1. BaCuLaS2Se (Cmcm): DFT-PBEsol lowest optical phonon at the zone centre (negative if imaginary) 42.06 cm⁻¹, mean electronic relative permittivity 6.856, long-wavelength refractive index (mean over directions) 2.618